crystal & symmetry & system & theory & result \\
\hline
PtNbMoS6 & P3m1 & - & r²SCAN+rVV10 & E_f -0.8 eV/atom \\
LaAlSe2 & Cm & at 3 GPa & HSE & first-shell Al bond distance (max.) 2.582 Å; (V − V0)/V0 -4.592 % \\
Sr2TaNO3 & Immm & at 4 GPa & HSE & calculated min. direct gap 1.748 eV; directionally averaged hole effective mass (harmonic mean) 0.368 m₀ \\
Zn2HfSiO6 & R3 & - & GGA-PBEsol & average electron effective mass 0.35 m₀ \\